DFT results

Task: estimate the DFT-r2SCAN result for the Sc-Co-Ni compound Sc2Co3Ni [#194].
Answer: μ_Sc -0.33 Bohr magnetons, μ_Co 1.58 Bohr magnetons and μ_Ni 0.23 Bohr magnetons

Task: estimate the DFT-r2SCAN result for yttrium aluminum selenide (Y5Al2Se2) [#64].
Answer: μ_Al -0.03 Bohr magnetons

Task: estimate the DFT-r2SCAN result for yttrium nickel ruthenium boride (YNiRu2B) [#123].
Answer: μ_Ni 0.15 Bohr magnetons and μ_Ru 0.18 Bohr magnetons

Q: What does DFT-r2SCAN give for FeCoNiPt [Pmmm]?
A: The μ_Fe is 3.21 Bohr magnetons, the μ_Co is 2.00 Bohr magnetons, the μ_Ni is 0.80 Bohr magnetons and the μ_Pt is 0.37 Bohr magnetons.

Q: What does r2SCAN+U+rVV10 give for CuMn2O6 [P-31m]?
A: The μ_Cu is -0.94 Bohr magnetons, the μ_Mn is 2.71 Bohr magnetons and the μ_O is -0.36 Bohr magnetons.

Task: estimate the DFT-r2SCAN result for ordered Hf0.75Ti0.25Fe2 [#160].
Answer: μ_Ti -1.17 Bohr magnetons

Task: estimate the DFT-r2SCAN result for the La-Co-Ru-Al compound La2CoRuAl6 [#225].
Answer: μ_Co 0.16 Bohr magnetons and μ_Ru 0.07 Bohr magnetons

Q: What does DFT-r2SCAN give for the Fe-Ni-Pd compound FeNi2Pd6 [#147]?
A: The μ_Fe is 3.42 Bohr magnetons, the μ_Ni is 1.12 Bohr magnetons and the μ_Pd is 0.28 Bohr magnetons.